Simulation summary

Q: What does r²SCAN with spin–orbit coupling give for NbPd2 [Immm] (remark: not checked against measurements)?
A: The product ρλ of resistivity and mean free path (constant mean free path, along a) is 6.11 ×10⁻¹⁶ Ω m², the product ρλ of resistivity and mean free path (constant mean free path, along b) is 8.01 ×10⁻¹⁶ Ω m², the product ρλ of resistivity and mean free path (constant mean free path, along c) is 15.6 ×10⁻¹⁶ Ω m² and the product ρλ of resistivity and mean free path (constant mean free path, averaged over directions) is 8.51 ×10⁻¹⁶ Ω m².

Q: What does DFT (PBEsol) give for LaPdSb [P63/mmc] (r2SCAN structure) (remark: without dispersion, so weakly bound layers or chains may lie too far apart)?
A: The product ρλ of resistivity and mean free path (constant mean free path, along a) is 85.8 ×10⁻¹⁶ Ω m², the product ρλ of resistivity and mean free path (constant mean free path, along c) is 191 ×10⁻¹⁶ Ω m² and the product ρλ of resistivity and mean free path (constant mean free path, from the conductivity's mean over directions) is 105 ×10⁻¹⁶ Ω m².

Task: estimate the DFT (PBEsol) result for LaGeI [P-3m1] (at the r2SCAN equilibrium geometry) (remark: without dispersion, so weakly bound layers or chains may lie too far apart).
Answer: product ρλ of resistivity and mean free path (constant mean free path, along a) 25.3 ×10⁻¹⁶ Ω m², product ρλ of resistivity and mean free path (constant mean free path, along c) 1420 ×10⁻¹⁶ Ω m² and product ρλ of resistivity and mean free path (constant mean free path, from the conductivity's mean over directions) 37.6 ×10⁻¹⁶ Ω m²

Q: What does r²SCAN with spin–orbit coupling give for Heusler Cu2HfAl (at the r2SCAN equilibrium geometry)?
A: The product ρλ of resistivity and mean free path (constant mean free path) is 11.8 ×10⁻¹⁶ Ω m².

Task: estimate the DFT (PBEsol) result for Pd5Ga3 [Pbam] (DFT-r2SCAN optimised structure, c0 < a0 < b0).
Answer: product ρλ of resistivity and mean free path (constant mean free path, along a) 19.4 ×10⁻¹⁶ Ω m², product ρλ of resistivity and mean free path (constant mean free path, along b) 20.3 ×10⁻¹⁶ Ω m², product ρλ of resistivity and mean free path (constant mean free path, along c) 15.0 ×10⁻¹⁶ Ω m² and product ρλ of resistivity and mean free path (constant mean free path, from the conductivity's mean over directions) 17.9 ×10⁻¹⁶ Ω m²

Task: estimate the r²SCAN with spin–orbit coupling result for Ag2ScAl [Fm-3m] (remark: not checked against measurements).
Answer: product ρλ of resistivity and mean free path (constant mean free path) 14.2 ×10⁻¹⁶ Ω m²

Task: estimate the LAK result for MoSi2-type Ti2Zn (at the r2SCAN equilibrium geometry).
Answer: product ρλ of resistivity and mean free path (constant mean free path, along a) 10.2 ×10⁻¹⁶ Ω m², product ρλ of resistivity and mean free path (constant mean free path, along c) 15.8 ×10⁻¹⁶ Ω m² and product ρλ of resistivity and mean free path (constant mean free path, from the conductivity's mean over directions) 11.5 ×10⁻¹⁶ Ω m²

Task: estimate the DFT (r2SCAN) result for LiTi3S6 [P-3m1] (at the r2SCAN equilibrium geometry) (remark: without dispersion, so weakly bound layers or chains may lie too far apart).
Answer: product ρλ of resistivity and mean free path (constant mean free path, along a) 20.6 ×10⁻¹⁶ Ω m², product ρλ of resistivity and mean free path (constant mean free path, along c) 994 ×10⁻¹⁶ Ω m² and product ρλ of resistivity and mean free path (constant mean free path, from the conductivity's mean over directions) 30.6 ×10⁻¹⁶ Ω m²

Q: What does LAK give for WBe12 [I4/mmm] (r2SCAN structure)?
A: The product ρλ of resistivity and mean free path (constant mean free path, along a) is 29.9 ×10⁻¹⁶ Ω m², the product ρλ of resistivity and mean free path (constant mean free path, along c) is 17.6 ×10⁻¹⁶ Ω m² and the product ρλ of resistivity and mean free path (constant mean free path, from the conductivity's mean over directions) is 24.2 ×10⁻¹⁶ Ω m².

Task: estimate the DFT (r2SCAN) result for LaSn2 [Cmmm] (DFT-r2SCAN optimised structure, a0 < c0 < b0).
Answer: product ρλ of resistivity and mean free path (constant mean free path, along a) 15.0 ×10⁻¹⁶ Ω m², product ρλ of resistivity and mean free path (constant mean free path, along b) 28.5 ×10⁻¹⁶ Ω m², product ρλ of resistivity and mean free path (constant mean free path, along c) 19.5 ×10⁻¹⁶ Ω m² and product ρλ of resistivity and mean free path (constant mean free path, from the conductivity's mean over directions) 19.6 ×10⁻¹⁶ Ω m²

Q: What does LAK give for Au3In [Pmmn] (r2SCAN structure, axes a < c < b)?
A: The product ρλ of resistivity and mean free path (constant mean free path, along a) is 8.46 ×10⁻¹⁶ Ω m², the product ρλ of resistivity and mean free path (constant mean free path, along b) is 9.28 ×10⁻¹⁶ Ω m², the product ρλ of resistivity and mean free path (constant mean free path, along c) is 10.5 ×10⁻¹⁶ Ω m² and the product ρλ of resistivity and mean free path (constant mean free path, from the conductivity's mean over directions) is 9.34 ×10⁻¹⁶ Ω m².

Q: What does DFT (PBEsol) give for LiZnGe [P-6m2] (at the r2SCAN equilibrium geometry)?
A: The product ρλ of resistivity and mean free path (constant mean free path, along a) is 20.0 ×10⁻¹⁶ Ω m², the product ρλ of resistivity and mean free path (constant mean free path, along c) is 48.9 ×10⁻¹⁶ Ω m² and the product ρλ of resistivity and mean free path (constant mean free path, from the conductivity's mean over directions) is 24.9 ×10⁻¹⁶ Ω m².

Task: estimate the hybrid DFT (HSE06) result for γ-CuBe (at the r2SCAN equilibrium geometry).
Answer: product ρλ of resistivity and mean free path (constant mean free path) 6.34 ×10⁻¹⁶ Ω m²

Q: What does hybrid DFT (HSE06) give for B19 MoRh (relaxed using the r2SCAN functional, b the shortest axis and c the longest) (remark: the lattice has imaginary phonons at 295 K in one or more functionals)?
A: The product ρλ of resistivity and mean free path (constant mean free path, along a) is 6.90 ×10⁻¹⁶ Ω m², the product ρλ of resistivity and mean free path (constant mean free path, along b) is 5.21 ×10⁻¹⁶ Ω m², the product ρλ of resistivity and mean free path (constant mean free path, along c) is 7.48 ×10⁻¹⁶ Ω m² and the product ρλ of resistivity and mean free path (constant mean free path, from the conductivity's mean over directions) is 6.38 ×10⁻¹⁶ Ω m².

Q: What does DFT (PBEsol) give for fluorite-type ScH2 (at the r2SCAN equilibrium geometry)?
A: The product ρλ of resistivity and mean free path (constant mean free path) is 12.6 ×10⁻¹⁶ Ω m².

Q: What does r²SCAN with spin–orbit coupling give for Li2AuGa [F-43m] (at the r2SCAN equilibrium geometry)?
A: The product ρλ of resistivity and mean free path (constant mean free path) is 9.15 ×10⁻¹⁶ Ω m².

Q: What does DFT (PBEsol) give for Sr2Pt2In [C2/c] (r2SCAN-optimized geometry with lattice parameters b < c < a)?
A: The product ρλ of resistivity and mean free path (constant mean free path, from the conductivity's mean over directions) is 33.9 ×10⁻¹⁶ Ω m².

Q: What does DFT (r2SCAN) give for B2 IrGa (at the r2SCAN equilibrium geometry)?
A: The product ρλ of resistivity and mean free path (constant mean free path) is 18.5 ×10⁻¹⁶ Ω m².

Q: What does DFT (PBEsol) give for NbReSi [P-62m] (at the r2SCAN equilibrium geometry)?
A: The product ρλ of resistivity and mean free path (constant mean free path, along a) is 25.5 ×10⁻¹⁶ Ω m², the product ρλ of resistivity and mean free path (constant mean free path, along c) is 11.0 ×10⁻¹⁶ Ω m² and the product ρλ of resistivity and mean free path (constant mean free path, from the conductivity's mean over directions) is 17.7 ×10⁻¹⁶ Ω m².

Q: What does RPBE give for LuPt2Si2 [I4/mmm] (remark: not checked against measurements; the phonons aren't converged; the lattice has imaginary phonons at 295 K in one or more functionals)?
A: The product ρλ of resistivity and mean free path (constant mean free path, along a) is 12.6 ×10⁻¹⁶ Ω m², the product ρλ of resistivity and mean free path (constant mean free path, along c) is 9.56 ×10⁻¹⁶ Ω m² and the product ρλ of resistivity and mean free path (constant mean free path, averaged over directions) is 11.4 ×10⁻¹⁶ Ω m².

Task: estimate the DFT (r2SCAN) result for LuNiC2 [Amm2] (remark: not checked against measurements; the lattice has imaginary phonons at 295 K in one or more functionals).
Answer: product ρλ of resistivity and mean free path (constant mean free path, along a) 9.93 ×10⁻¹⁶ Ω m², product ρλ of resistivity and mean free path (constant mean free path, along b) 36.9 ×10⁻¹⁶ Ω m², product ρλ of resistivity and mean free path (constant mean free path, along c) 67.9 ×10⁻¹⁶ Ω m² and product ρλ of resistivity and mean free path (constant mean free path, averaged over directions) 21.1 ×10⁻¹⁶ Ω m²

Task: estimate the DFT (r2SCAN) result for HfCuSi [Pnma] (relaxed using the r2SCAN functional, b the shortest axis and c the longest).
Answer: product ρλ of resistivity and mean free path (constant mean free path, along a) 13.7 ×10⁻¹⁶ Ω m², product ρλ of resistivity and mean free path (constant mean free path, along b) 21.5 ×10⁻¹⁶ Ω m², product ρλ of resistivity and mean free path (constant mean free path, along c) 23.2 ×10⁻¹⁶ Ω m² and product ρλ of resistivity and mean free path (constant mean free path, from the conductivity's mean over directions) 18.4 ×10⁻¹⁶ Ω m²

Task: estimate the r²SCAN with spin–orbit coupling result for YNiGa4 [Cmcm] (r2SCAN structure, axes a < c < b).
Answer: product ρλ of resistivity and mean free path (constant mean free path, along a) 13.1 ×10⁻¹⁶ Ω m², product ρλ of resistivity and mean free path (constant mean free path, along b) 25.2 ×10⁻¹⁶ Ω m², product ρλ of resistivity and mean free path (constant mean free path, along c) 14.3 ×10⁻¹⁶ Ω m² and product ρλ of resistivity and mean free path (constant mean free path, from the conductivity's mean over directions) 16.1 ×10⁻¹⁶ Ω m²

Task: estimate the r²SCAN with spin–orbit coupling result for Hf2CuSi4 [Cmcm] (r2SCAN structure, axes c < a < b).
Answer: product ρλ of resistivity and mean free path (constant mean free path, along a) 17.0 ×10⁻¹⁶ Ω m², product ρλ of resistivity and mean free path (constant mean free path, along b) 55.3 ×10⁻¹⁶ Ω m², product ρλ of resistivity and mean free path (constant mean free path, along c) 20.8 ×10⁻¹⁶ Ω m² and product ρλ of resistivity and mean free path (constant mean free path, from the conductivity's mean over directions) 24.0 ×10⁻¹⁶ Ω m²